Computed values

Q: What does WC give for ReScSr₂O₆ in Fm3̄m, cubic?
A: The calculated band-gap energy is 0.00 eV.

Q: What does LAK give for Ta₂Zr₂C₂PN in P4/mmm, tetragonal (periodic 1/1 multilayer) (remark: doubtful: it includes the strain energy of another functional's geometry)?
A: The E_form is -0.74 eV atom⁻¹.

Q: What does r2SCAN+D3(BJ) give for a sheet of ordered In₀.₅Ga₀.₅S (180°-twisted bilayer, S-on-In stacking) (remark: doubtful)?
A: The ionization potential is 6.66 eV.

Task: estimate the PBEsol result for AuAgCo₂Fe₄ in Pmmm, orthorhombic (periodic 1/1 multilayer).
Answer: density of states within about 0.4 eV of the Fermi energy 0.850 states/eV per atom, spin polarisation of the electronic states near the Fermi level -54.82 % and largest local spin magnetic moment μ_spin 2.672 μ_B

Q: What does LDA+U give for a sheet of CoO₂ (bilayer, 0° twist, O over deeper-lying O)?
A: The net spin moment is 0.33 Bohr magnetons per atom.

Q: What does PBEsol give for GaAlAg₂Te₄ in P3m1, trigonal (periodic 2/2 multilayer)?
A: The average volume per atom is 30.3 Å^3/atom.

Q: What does LDA give for a sheet of CrSe₂ (180°-twisted bilayer, Se-on-Cr stacking)?
A: The E_vac − E_F is 5.76 eV.

Task: estimate the PBE+D3(BJ) result for TaSeS in R3m, rhombohedral (periodic 2/2 multilayer).
Answer: calculated band-gap energy 0.00 eV
Measurements on TaSeS (phase not stated) find a band gap of 0 eV (a metal, no gap).

Q: What does PBE give for PdAg in Pmmm, orthorhombic (periodic 3/3 multilayer) (remark: doubtful)?
A: The density of states within about 0.4 eV of the Fermi energy is 0.676 states/eV per atom.

Q: What does PBE+D3 give for a sheet of SbGaSe₂S (parallel bilayer, Se-on-Se stacking)?
A: The calculated minimum direct energy gap is 0.990 eV.

Q: What does SevenNet-l3i5+D3(BJ) (machine-learned potential) give for a sheet of SnS₂ (parallel bilayer, S-on-S stacking)?
A: The interlayer binding energy of the bilayer is 0.210 J m⁻².

Q: What does PET-OMat-S (machine-learned potential) give for ZrHfGeSiS₂ in P4̄m2, tetragonal (periodic 2/2 multilayer)?
A: The average volume per atom is 17.3 Å^3/atom.

Q: What does SevenNet-0 (machine-learned potential) give for MgCdO2 in P4/mmm?
A: The average volume per atom is 12.0 Å^3/atom.

Task: estimate the PBEsol result for ZnMgSi₂S₆ in P1, triclinic (periodic 1/1 multilayer) (remark: doubtful).
Answer: m_e* 0.59 m_0

Q: What does r²SCAN give for InAlScYN₄ in Pm, monoclinic (periodic 2/2 multilayer)?
A: The hole effective mass m_h* harmonically averaged over directions is 2.312 m_0.

Task: estimate the r²SCAN result for NiPdPtMn in Pmmm, orthorhombic.
Answer: density of states within about 0.4 eV of the Fermi energy 0.651 states/eV per atom, spin polarisation of the electronic states near the Fermi level -22.25 % and largest local spin magnetic moment μ_spin 3.907 μ_B

Task: estimate the PET-OMat-S (machine-learned potential) result for HfNbZrCN₂ in P4/mmm, tetragonal (periodic 1/1 multilayer).
Answer: VRH shear modulus G 146.8 GPa and Hill Young's modulus E_H 368.3 GPa

Task: estimate the PBEsol result for Pb2Sn2Se2TeS in P4/mmm (1 + 1 superlattice).
Answer: VRH shear modulus G 27.22 GPa, Hill Young's modulus E_H 69.77 GPa, second-order elastic constant C11 93.05 GPa, second-order elastic constant C12 57.71 GPa, second-order elastic constant C13 9.81 GPa and second-order elastic constant C33 138.0 GPa

Q: What does LDA give for a sheet of VS₂ (180°-twisted bilayer, S-on-V stacking)?
A: The density of states within about 0.2 eV of the Fermi energy is 0.958 states/eV per atom and the largest local spin magnetic moment μ_spin is 0.000 μ_B.

Q: What does revPBE give for GaIn₂Sb₃ in P3m1, trigonal?
A: The density of states within about 0.4 eV of the Fermi energy is 0.045 states/eV per atom.

Task: estimate the SevenNet-l3i5 (machine-learned potential) result for ordered ZnTe₀.₅S₀.₅ in Cm, monoclinic.
Answer: E_form -0.57 eV atom⁻¹

Q: What does revTPSS give for a sheet of ScSbSe2Te (two layers, parallel, Te over Se) (remark: doubtful)?
A: The ionization potential is 3.97 eV.

Q: What does PET-MAD-S 1.6 (machine-learned potential) give for AlTaScAs in Pm, monoclinic?
A: The E_form is -0.50 eV atom⁻¹.

Q: What does LDA give for SnTiSr₂O₆ in P4/mmm, tetragonal?
A: The E_form is -3.09 eV atom⁻¹.